Calculated properties

| compound | symmetry | functional | atomic volume [Å3/atom] |
|---|---|---|---|
| HfPoSe | Pnma, no. 62 | r2SCAN meta-GGA | 31.2 |